Calculated properties

gaseous P(NMe2)2, name: bis(dimethylamido)phosphorus
functional: binary-encounter-Bethe (BEB) theory on G0W0 levels//ωB97X-D3(BJ)
remark: not checked against measurements
k_ion (Maxwellian electrons, k_BT = 2 eV): 1.4e-15 m³/s
k_ion (Maxwellian electrons, k_BT = 3 eV): 7.2e-15 m³/s
k_ion (Maxwellian electrons, k_BT = 5 eV): 3.6e-14 m³/s
k_ion (Maxwellian electrons, k_BT = 10 eV): 1.6e-13 m³/s

H_i close to the Si(111)–Si₃N₄ boundary, 1.3 Å into the amorphous Si3N4 from interface 2, bonded to 1 N at charge +1, bonded to 1 N at charge -1
functional: HSE06
remark: one site in one model; shallow levels aren't counted; its rebonding leaves an atom further out short of a bond; the H stays a proton, with its electrons on the stack's own atoms
stable charge state at the Si VBM: 1 e
q at E_F = E_CBM of Si: -1 e

anatase TiO2 (I41/amd), Zn on Ti's site, net spin 2 μB at charge +2 and 1 μB at charge +1
functional: r²SCAN
remark: the same atoms are lower as another defect; one charge would lose its carrier to a band
mass-weighted lattice relaxation ΔQ between the +2 and +1 charge states: 1.88 amu^½ Å
max. atomic displacement, +2/+1: 0.13 Å

aqueous cleavage of the Si-O bond of Si(OH)2-O in the ring Si(OH)2O(SiH2O)4 (a cluster model of SiO2) by two HF, 3 further explicit waters, etchant at 1 mol/L, its parts already together, associative path
functional: B3LYP-D4/C-PCM
remark: this method missed its lab check
free energy rise between the two structures that determine the ωB97M-V barrier (25 °C): 58.3 kJ/mol

shorted PbZr₀.₅Ti₀.₅O₃-based FeCAP (P4mm phase, (001) orientation) with Ir(001) electrodes, 17 cation planes thick, ending in PbO, ordered alloy, fcc Ir strained to fit the film, abrupt single-domain model
functional: r2SCAN+rVV10
remark: not checked against measurements
internal electric field along the film normal (positive along the polarization): 0.3 MV/cm

CCHCHCC adsorbed on Rh(100)
functional: r2SCAN+rVV10//rev-vdW-DF2
remark: the same calculation in rev-vdW-DF2 missed its lab check
reaction energy of formation from gaseous CH₄ and gaseous H₂: 5.76 eV

cassiterite (O₂Sn), Zn–N complex (Zn(Sn)–N(O)), charge +2, spin 1/2, about C1 symmetry, nucleus: O with 1 N at 1.35 Å and 2 Sn at 2.14 to 2.30 Å, 1.35 Å from the atom with the most spin
functional: HSE06
¹⁷O principal hyperfine coupling constant (smallest in magnitude): 7.75 MHz
intermediate-magnitude principal value of the ¹⁷O hyperfine tensor: 10.3 MHz
¹⁷O A-tensor eigenvalue of largest magnitude: -89.5 MHz
core contribution to the ¹⁷O Fermi contact term: 26.2 MHz

Ti substituted for one Si atom in the top plane of the Si-terminated C49-TiSi₂(021) surface, axes a < c < b
functional: rev-vdW-DF2
remark: this method missed its lab check on pure metals; the real surface would probably be partly covered by its own adatoms; metastable, as the impurity lies lower away from the site
substitutional formation energy E_form (Ti supplied by solid titanium, Si removed to solid silicon): 0.79 eV
energy of the impurity at this site relative to the same kind of site 5.4 Å deep (negative means more stable here): 0.18 eV

Al(N(CH3)2)2(dmap) adsorbed on Al-terminated NiAl(100), dmap: 1-dimethylamino-2-propoxide
functional: rev-vdW-DF2
remark: this method missed its lab check
adsorption energy, with more negative values meaning stronger binding: -3.32 eV
reaction energy of formation from solid aluminum and the gases CH₄, H₂O, NH₃ and H₂: 3.00 eV

β-N₄Si₃, Si–Mg complex (Si(N)–Mg(Si)), charge -1, C1 symmetry, local vibrational mode: the 2nd highest of 6, mostly of atoms other than the defect's Mg
functional: HSE06 at r2SCAN's lattice
remark: the structure may be metastable in r2SCAN
harmonic vibrational frequency: 1228 cm^-1

nitrogen on the oxygen site near the interface of a-HfO₂ on a-SiO₂, 1.3 Å into the amorphous HfO2 from interface 1, at a site bonded to 3 Hf
functional: HSE06
remark: one site in one model; includes a wider rearrangement of the stack; not converged with the cell's size; an unsure charge correction; this method missed its lab check; includes rebonding
1D configuration coordinate offset ΔQ, charge states +5/+2: 33.3 amu^½ Å

GaAl3P4 (P-43m), vanadium (V, which isn't a vacancy) on Al's site, an ordered alloy
functional: r2SCAN with HSE06 band edges
remark: less sure for a partly filled d or f shell; this method missed its lab check
(1+/0) defect level above the top of the valence band: 0.36 eV
(1+/0) defect level below the bottom of the conduction band: 1.94 eV
(0/1−) defect level above the top of the valence band: 2.12 eV
(0/1−) defect level below the bottom of the conduction band: 0.19 eV

gaseous Ge(OMe)2, name: dimethoxogermanium
functional: G0W0@ωB97X-D3(BJ)//ωB97X-D3(BJ)
negative of the energy of occupied level 7 relative to vacuum, counted from the highest, degenerate levels grouped: 15.3 eV
negative of the energy of occupied level 8 relative to vacuum, counted from the highest, degenerate levels grouped: 15.3 eV
negative of the energy of occupied level 9 relative to vacuum, counted from the highest, degenerate levels grouped: 15.6 eV
negative of the energy of occupied level 10 relative to vacuum, counted from the highest, degenerate levels grouped: 16.0 eV
negative of the energy of occupied level 11 relative to vacuum, counted from the highest, degenerate levels grouped: 17.6 eV

the aqueous cleavage of the Zn-O bond of Zn(OH)(H2O)2-OZn(OH)(H2O)2 (a cluster model of an oxide of In, Ga, Zn or Sn, such as IGZO or ITO) by H3PO4, 3 further explicit waters, etchant at 1 mol/L, a path on which the metal first binds the new group
functional: ωB97M-V/SMD//B3LYP-D4
remark: this method missed its lab check; includes the metal's uptake of water; the metal may hold too few waters; forms with a further bridge, which can be much lower, were left out
relative Gibbs energy of the pre-reactive complex (25 °C, separated reactants as zero): -69.4 kJ/mol
ΔG‡(TS1) vs. separated reactants (Zn–O formation, 25 °C): -64.4 kJ/mol

a-Ga₂O₃, O atom (bonded to 3 Ga; 3.75 Å from the defect) at an O vacancy (charge +2; the missing O was bonded to 3 Ga; nearest metals Ga at 1.9 Å, Ga at 2.1 Å, Ga at 2.4 Å, Ga at 3.5 Å and Ga at 3.5 Å)
functional: r²SCAN
remark: such values missed their lab check; a learned potential made the glass
¹⁷O quadrupolar coupling constant C_Q: 5.39 MHz
EFG asymmetry parameter η: 0.32

the aqueous cleavage of the Hf-O bond of Hf(OH)3-OZr(OH)3 (a cluster model of doped or mixed HfO2) by water, 3 further explicit waters, in pure water, hydrolysis
functional: ωB97M-V/C-PCM//B3LYP-D4
remark: this method missed its lab check; the metal has fewer neighbors than in many solids, so may react far more easily than its film; the metal may hold too few waters; ωB97M-V's barriers on metals are below measured ones; forms with a further bridge, which can be much lower, were left out
free energy of activation ΔG_act (25 °C, max. rise from reactants or any prior minimum): 58.0 kJ/mol
decadic logarithm of the Eyring–Polanyi rate per bond in s⁻¹ at 25 °C in neat water: 2.6

periclase (MgO), Na–B complex (Na(Mg)–B(Mg)), charge +1, spin 1/2, about C1 symmetry, nucleus: O with 5 Mg at 2.02 to 2.06 Å, 3.14 Å from the atom with the most spin
functional: PBEsol on HSE06 geometries
isotropic hyperfine parameter a for ¹⁷O: -2.56 MHz
A_dip(¹⁷O) (A∥ = A_iso + 2A_dip): -8.33 MHz
¹⁷O C_Q: 0.77 MHz
net spin within the atom's Voronoi cell: 0.054 electrons

Ta (Im3̄m, No. 229), Sb randomly substituted for Ta, 3.0 per 100 lattice sites
functional: LDA on PBEsol geometries
density of states at the Fermi level: 1.2 states/(eV atom)

α-quartz GeO₂ (P3₁21, No. 152), H–Y complex (Hᵢ–Y(Ge)), charge 0, C1 symmetry, local vibrational mode: the 3rd highest of 4, mostly of atoms other than the defect's H, in a phonon gap
functional: HSE06 at r2SCAN's lattice
remark: its lab check passed, but had no case like this
vibrational wavenumber in the harmonic approximation using a cell with 72 sites and a single k point: 691 cm^-1

HfO₂ (Pca2₁, No. 29), Zr–Si complex (Zr(Hf)–Si(Hf)), charge +1, spin 1/2, about C1 symmetry, nucleus: O with 1 Zr at 2.00 Å and 2 Hf at 2.13 to 2.22 Å, 2.84 Å from the atom with the most spin
functional: r2SCAN on HSE06 geometries
remark: the electron may be partly the host's own; in a test radical the isotropic part was over 25% off the all-electron value
isotropic hyperfine parameter a for ¹⁷O: -6.49 MHz
A_dip(¹⁷O) (A∥ = A_iso + 2A_dip): -5.27 MHz

compacted SiO₂ glass, reaction Si-O + NH3 → Si-NH2 + H-O of one molecule with one Si-O bond, at one 1.64 Å bond picked for a low transition state, with the attacked Si bonded to 4 O, and the leaving O to 2 Si at an angle of 122° to the bond
functional: rev-vdW-DF2 on r2SCAN+rVV10 geometries
remark: barely checked against measurements; the glass is a bond-switching model; probably about 0.2 eV too low, to judge by coupled cluster on molecules
energy of the transition state with respect to the separated reactants (free molecule and glass): 0.47 eV
barrier height from the molecule's lowest-energy configuration adjacent to the bond: 0.80 eV

Si diffusion along the fcc Ir Σ3[11̄0](111) STGB
functional: PBEsol
remark: the same calculation in r2SCAN missed its lab check
segregation energy referenced to the solute's lowest-energy site in bulk Ir (negative values favor segregation): -0.13 eV

Ge-I, Nb substitutional, neutral, 1 unpaired electron, Nb relaxed off the site, like an interstitial beside a vacancy
functional: r²SCAN
remark: rough, as its electronic state depends on the k-points
minimum niobium–germanium separation within the combined coordination environment of Nb and its starting site: 2.52 Å
stretching constant k(Nb–Ge) for the nearest Ge among atoms neighboring Nb or its starting site: 8.4 eV/Å²
Nb–Ge distance for the 2nd nearest Ge atom among the neighbors of Nb and of its initial site: 2.59 Å
Nb–Ge stretching force constant for the 2nd nearest Ge atom among the neighbors of Nb and of its initial site: 5.9 eV/Å²
Nb···Ge contact distance for the 3rd to 4th closest of the Ge atoms adjacent to Nb or to its site before relaxation: 2.64 Å
radial force constant for the 3rd to 4th shortest Nb–Ge contacts (counting Ge atoms neighbouring Nb or its unrelaxed site): 5.6 eV/Å²

Ru (P6₃/mmc, No. 194), substitutional Sb solute on the Ru site at the core of a basal-slip ⟨a⟩ edge dislocation, Burgers vector 1/3⟨11-20⟩, line along ⟨1-100⟩, glide plane (0001), one defect per 9.3 Å of line
functional: r2SCAN on PBEsol geometries
remark: this method missed its lab check in other metals
E_b to the dislocation, positive if attractive: 2.12 eV